Task: estimate the DFT-PBE result for AuCuPtSn (space group F-43m).
Answer: density ρ 14.08 g/cm^3, mean NN distance 2.802 Å, lattice constant a 6.471 Å and Au-site bond length averaged over the 8 nearest neighbours 2.802 Å